| compound | symmetry | system | method | remark | residual resistivity ρ0 [μΩ-cm] | residual electrical resistivity normalized by defect concentration [μΩ cm per % of sites] |
|---|---|---|---|---|---|---|
| cubic Ir (iridium) | Fm-3m, no. 225 | random distribution of As on the Ir sublattice, 12.0 per 100 lattice sites, atoms at rest, averaged over directions | LDA + Kubo-Greenwood on PBEsol geometries | spin-orbit coupling, which is left out, would probably raise it | 51.7 | 4.3 |